Computed values

monoclinic (P21/c) ZrO2 with Er on 6.25% of the cation sites and compensating vacancies on 1.56% of the O sites, clamped to the polar phase's (111) plane at +2% biaxial strain, in its own lowest orientation, one quasi-random Zr30Er2O63 cell
functional: PBEsol
remark: not checked against measurements
energy relative to the polar Pca21 film: -9.0 meV per formula unit

alpha-NbO<sub>2</sub>, F substitutional on O, 16f position, CN = 3 (Nb), average neighbour distance 2.08 Å
functional: HSE06
remark: a lower state may be missing; may be too shallow; this method missed its lab check on levels
emission width at 300 K (hole capture at charge 0): 0.49 eV

6-atom Co cluster on clean Si(100), p(2×2) asymmetric-dimer reconstruction, lowest-energy isomer identified, without surface reaction
functional: HSE06+D3(BJ)//r2SCAN+rVV10
remark: the same calculation in r2SCAN+rVV10 missed its lab check; an atom lies within the surface; a larger cell may hold a lower, longer shape; rests on an intact structure that is metastable against reacting with the surface; its magnetic state differs between methods
binding energy per atom against free atoms (positive if bound): 3.12 eV
energy to split into adsorbed clusters of 4 and 2 atoms: 0.87 eV

a-In-Ga-O (cation ratio In:Ga = 3:1), In atom (bonded to 6 O at 2.10 to 2.32 Å), no defects, quench #8
functional: r2SCAN
remark: such values missed their lab check, which had only other elements; a learned potential made the glass
quadrupole coupling C_Q of ¹¹⁵In: 183 MHz
field-gradient asymmetry η: 0.63

IrO<sub>2</sub> (space group P4<sub>2</sub>/mnm), interstitial P diffusion, in the direction of most rapid transport, [001]
functional: RPBE + harmonic transition-state theory on rescaled r2SCAN geometries and vibrations
remark: not checked against measurements; one saddle of the network is mostly a move of host atoms, with an assumed prefactor; most of the impurity would be trapped at vacancies, so a measured diffusivity would be lower; reaching this path from the most stable site may cost more
log10 of the diffusivity in m²/s (100 °C): -33.7
log10 of the diffusivity in m²/s (400 °C): -21.6
log10 of the diffusivity in m²/s (800 °C): -15.9
activation energy of diffusion (Arrhenius slope at 400 °C): 2.03 eV
log10 of the diffusion prefactor D0 in m²/s (400 °C): -6.4

MgZnO<sub>2</sub> (space group Pmc2<sub>1</sub>), Ru substitutional on Mg, atomically ordered alloy
functional: HSE06
remark: less sure for a partly filled d or f shell; the host's gap may be too narrow
transition level above valence band (+2/+1): 1.77 eV
transition level below conduction band (+2/+1): 2.10 eV
transition level above valence band (+1/0): 2.74 eV
transition level below conduction band (+1/0): 1.13 eV

polar o-phase (Pca21) HfO<sub>2</sub> (011) film with 8 layers of metal ions and vacuum on both sides, polarization along c, 1 F⁻ adsorbed on the positive surface and 1 O replaced by F on the negative surface per 37 Å² cell
functional: r2SCAN on r2SCAN+rVV10 geometries
remark: not checked against measurements; the bare film is only metastable
energy change from the bare film (per pair of charges put on the faces, taking up HF and giving off H2O, negative if favorable): -4.040 eV

water-mediated scission of the Si–O bond in the silicon model cluster SiH(SiH<sub>3</sub>)<sub>2</sub>–OH in the aqueous phase, neat H₂O, 3 added explicit H₂O, associative route other than the lowest-lying one located
functional: PBE0-D3(BJ)/SMD//B3LYP-D4
remark: this method missed its lab check
Gibbs energy barrier at 25 °C (largest rise from the reactants or any minimum reached first): 89.3 kJ/mol

Si<sub>0.5</sub>Ge<sub>0.5</sub>(100) (2×1) reconstruction with one Cl on each atom of the dimers, etch step (*Si)GeCl3 + Cl(g) → *Si• + GeCl4(g) (Cl• breaking the last Ge-Si back bond, from the Ge side; once the site has reacted with 2 Cl2), initial bond lengths at one Ge site: Ge–Cl 2.17, 2.17, 2.17 Å, Ge–Si 2.52 Å, cell area 1.22 nm²
functional: transition-state theory on r2SCAN+rVV10
remark: this method missed its lab check on barriers; includes the strain of a crowded layer; one random arrangement of the alloy; semilocal DFT tends to lower or remove radicals' barriers
log10 of the rate constant of crossing the barrier in s⁻¹ (from the adsorbed state, 25 °C): 5.8
log10 of the rate constant of crossing the barrier in s⁻¹ (from the adsorbed state, 250 °C): 8.6
log10 of the rate constant of crossing the barrier in s⁻¹ (from the adsorbed state, 600 °C): 10.1

hydroxylated monoclinic ZrO<sub>2</sub>(-111) surface (4.5 bridging OH/nm²), C atom (bonded to 2 H and 2 C) of intact adsorbed Si(nPr)Cl3, coverage = 0.75/nm2
functional: r2SCAN ΔSCF on r2SCAN+rVV10 geometries
remark: its lab check passed, but had no case like this; partly dissociated, with a bond stretched by over 18%; at best metastable, as a reacted form is lower; a bond of the surface opens
core-level C 1s binding energy (from the vacuum level of the adsorbate-free surface, calibrated to one measured line): 289.20 eV

α-cristobalite SiO2(101) with 4.9 single silanols per nm², band of the rock of CH3 bonded to Si (the 3rd highest in wavenumber of 3 such; one mode per cell) at the reacting site before the step O-SiMe3* + InMe3 → O-InMe2* + SiMe4 (earlier: SiMe3(NMe2) binds at O-H and loses NMe2 as HNMe2), 1.6 nm² cell
functional: r2SCAN+rVV10
remark: not checked against measurements; less sure, as it couples to atoms that were held
infrared intensity (per cell, field normal to the surface): 0.1 km/mol

gas-phase exchange reaction between SiF<sub>4</sub> and Si(CH<sub>3</sub>)<sub>3</sub>N(CH<sub>3</sub>)<sub>2</sub> to form SiF<sub>3</sub>N(CH<sub>3</sub>)<sub>2</sub> + SiF(CH<sub>3</sub>)<sub>3</sub>
functional: ωB97X-D3(BJ)
Si-F distance (reacting bond in the first reactant): 1.57 Å
Si-F Mayer bond order (reacting bond in the first reactant): 1.20
Hirshfeld charge on the Si in the first reactant: 0.69 e
Si-N distance (reacting bond in the second reactant): 1.74 Å
Si-N Mayer bond order (reacting bond in the second reactant): 1.07
Hirshfeld charge on the Si in the second reactant: 0.41 e

(001)-oriented polar orthorhombic ZrO<sub>2</sub> (space group Pca2_1) between short-circuited (110)-oriented tungsten electrodes, 8 cation planes thick, bcc W strained to fit the film, abrupt single-domain model, polarization counted from cubic fluorite, with 1/2 O added for each outermost cation at its top interface, polarized away from the top interface, planes counted from the interface that the polarization points away from
functional: r2SCAN+rVV10
remark: not checked against measurements
out-of-plane polar cation-anion offset in cation plane 7: 0.32 Å

Hf(HCl)(NH)Cl on Hf/N-terminated HfN(100)
functional: r2SCAN+rVV10//rev-vdW-DF2
remark: the same calculation in rev-vdW-DF2 missed its lab check
formation energy (against Hf(s), HCl(g), NH3(g) and H2(g)): -4.19 eV

migration of the Cl atom deeper into tetragonal MoSi<sub>2</sub> at its Si-terminated (112) surface, chlorine at 1.2 atoms per nm², moving from its lowest energy minimum at depths up to 2.15 Å to its lowest at depths of 2.15 to 4.3 Å
functional: RPBE on rescaled rev-vdW-DF2 geometries
remark: not checked against measurements; a host atom moved far off its site; metastable, as a structure with a displaced host atom lies over 1 eV lower; the saddle leads to a state with a displaced host atom; not the effective barrier, as the route passes a lower minimum that would trap the atom
energy of the saddle point relative to the starting site (without zero-point energy): 1.06 eV

TaN (space group P-6m2), Mn substitutional on N
functional: r2SCAN
remark: not checked against measurements
solution energy (against bulk Mn and N2): 8.39 eV

amorphous In-Ga-Zn oxide (In:Ga:Zn = 1:3:2), Ga atom (with a share of the trapped electrons; neighbours O at 1.87, 1.90 and 1.94 Å; nearest metal Ga at 2.66 Å; 1.6 Å from the defect) at an O vacancy (charge 0; the missing O was bonded to 2 Ga and 1 Zn; nearest metals Ga at 1.5 Å, Ga at 1.6 Å, Zn at 1.9 Å, Ga at 3.5 Å and Zn at 3.5 Å)
functional: r2SCAN ΔSCF
remark: not checked against measurements; a learned potential made the glass
core-level Ga 2p binding-energy shift (relative to its element's mean in the defect-free film): 0.20 eV

Sc/W co-substituted Pca2₁ ZrO<sub>2</sub> (Sc on 12.5% of cation sites, W on 6.25% of cation sites), σ = 0, Zr<sub>26</sub>Sc<sub>4</sub>W<sub>2</sub>O<sub>64</sub> SQS (one configuration), monodomain, direction 1 = longest axis, direction 3 = +P defined from the fluorite structure
functional: LDA
remark: not checked against measurements
elastic constant C44: 83 GPa
elastic constant C55: 85 GPa
elastic constant C66: 120 GPa

[Ge(C<sub>2</sub>O<sub>4</sub>)<sub>3</sub>]2− in water, octahedral, singlet, ligand bound by 6 carboxyl O; ligand, in any protonation state: oxalate
functional: B3LYP-D4/C-PCM with 12 explicit outer waters
mean bond length from Ge to the ligand's carboxyl O: 1.903 Å
number of hydrogen bonds donated to the outer waters: 0.00
number of hydrogen bonds accepted from the outer waters: 7

a-In-Zn-O (cation ratio In:Zn = 1:5), O atom (bonded to 2 In and 2 Zn; 3.97 Å from the defect) at interstitial H (charge +1; as a hydroxyl; nearest metals Zn at 2.3 Å, Zn at 2.4 Å, Zn at 2.8 Å, Zn at 2.8 Å and Zn at 2.8 Å)
functional: HSE06 on r2SCAN geometries
remark: such values missed their lab check; a learned potential made the glass
quadrupole coupling C_Q of ¹⁷O: -2.39 MHz

a-Ga-Zn-O (cation ratio Ga:Zn = 1:1), Ga atom (bonded to 4 O; 3.20 Å from the defect) at interstitial H (charge +1; as a hydroxyl; nearest metals Ga at 2.4 Å, Zn at 2.6 Å, Zn at 2.9 Å, Ga at 3.2 Å and Zn at 3.2 Å)
functional: HSE06 on r2SCAN geometries
remark: such values missed their lab check; a learned potential made the glass; includes a lasting rearrangement of the glass
quadrupole coupling C_Q of ⁷¹Ga: 18.0 MHz

F-covered Rh(100) at a coverage of 7.0 F atoms/nm², starting from the clean surface, reaction 1/2 F2(g) → F(surface), lateral cell area of 1.15 nm²
functional: RPBE//r2SCAN+rVV10
remark: r2SCAN+rVV10 missed its lab check
mean reaction energy (from zero up to this coverage): -2.43 eV
mean reaction energy (from 3.5 per nm² up to this coverage): -2.39 eV

defect complex of an oxygen vacancy and an added nitrogen atom near the a-Al<sub>2</sub>O<sub>3</sub>/a-InGa<sub>3</sub>Zn<sub>2</sub>O<sub>8</sub> heterointerface, 0.8 Å into the a-InGa<sub>3</sub>Zn<sub>2</sub>O<sub>8</sub> from interface 2
functional: TASK
remark: one site in one model; the glass itself may hold the carrier; the passivant doesn't stay bonded at the defect; includes a wider rearrangement of the stack; an unsure charge correction; the same calculation in HSE06 missed its lab check
transition level above valence band of amorphous InGa3Zn2O8 (+5/+4): 0.89 eV
transition level above valence band of amorphous InGa3Zn2O8 (+4/+1): 0.90 eV

ScF<sub>3</sub>(100) surface at its five-coordinated site, ligand transfer F* + Si(CH3)3(NMe2) → NMe2* + SiF(CH3)3, which hands NMe2 to a top Sc atom (originally bonded to 5 F), lateral cell area of 1.62 nm²
functional: r2SCAN+rVV10
N-Sc distance at the transition state (a bond that the reaction forms): 2.10 Å
Si-F distance at the transition state (a bond that the reaction forms): 1.83 Å
Si-N distance at the transition state (a bond that the reaction breaks): 2.74 Å
lower bound on the transition state's imaginary frequency: 131 cm-1